First-principles data

Within r²SCAN, Sm2Cu5Al5 (space group Pmmm) (remark: 4f moments left out) is found to have a net moment of 0.00 μB per atom. Within r²SCAN, HfTiN2 (201) (space group C2/m) is found to have a surface energy of 1.82 J/m². Ag16In7SbB8S32 (space group I-4) was studied in HSEsol, where its computed band gap with spin-orbit coupling equals 1.51 eV, its density equals 4.94 g/cm³ and its energy above competing phases equals 31 meV/atom. Within r²SCAN, the (112) surface of Pd3Cu3Ga2 (space group Pmmm) is found to have a surface energy of 1.30 J/m². Within r²SCAN, Sc3Ge2 (111) (space group P4/mbm) is found to have a work function of 3.98 eV. Within r²SCAN, Sc3WO7 (space group C222_1) is found to have a net moment of 0.00 μB per atom. Within r²SCAN, Hf3P (space group I-4) is found to have a density of 12.40 g/cm³, an energy above competing phases of 13 meV/atom, a cohesive energy of 6.47 eV/atom and a states at Fermi level of 0.47 per eV per atom. Within HSE06, Bi16Ge16TcTe47 (space group P1) is found to have a computed band gap of 0.70 eV. A F interstitial in MgO was studied in r2SCAN, against HSE06's band edges, where its defect's donor level, below the conduction-band bottom equals 3.59 eV, its defect's acceptor level, above the valence-band top equals 2.95 eV and its defect's deepest level, from the nearer band edge equals 2.95 eV. Within PET-MAD, on structures that it relaxed and DFT didn't, PbCeV2O8 (100) (space group I-4m2) (remark: on (100), nearest to O) is found to have a barrier to splitting adsorbed CH4 by a learned potential, which relaxed the structures of 0.53 eV, a transition-state energy for splitting CH4 by a learned potential, which relaxed the structures of -0.05 eV and an energy of CH4's fragments side by side by a learned potential, which relaxed the structures of -0.10 eV. Within r²SCAN, Y2Si3 (space group P-1) (remark: another defect is cheaper) is found to have an energy of the cheapest swap of two unlike atoms of 2.82 eV. Within r²SCAN, Mn3Al10 (space group P6_3/mmc) is found to have a density of 3.75 g/cm³, an energy above competing phases of -12 meV/atom, a cohesive energy of 3.72 eV/atom and a states at Fermi level of 0.33 per eV per atom. Experiment gives Mn3Al10 (P63/mmc) a density of 3.708 g/cm³ (X-ray). Within HSE06, CdInSbTe (space group R3m) is found to have a computed least direct gap of 0.81 eV and a computed band gap with spin-orbit coupling of 0.54 eV. Bi25O38 (space group P1) was studied in r2SCAN+rVV10, where its energy of formation equals -1.30 eV per atom. Sr10O(PO4)6 (10-12) (space group P3) was studied in r²SCAN (remark: perhaps lowered by a distortion), where its surface energy equals 0.81 J/m². A neutral N vacancy defect in Y3Co2B2N3 (space group I4/mmm) (N-rich) was studied in r²SCAN, where its defect formation energy equals 3.40 eV.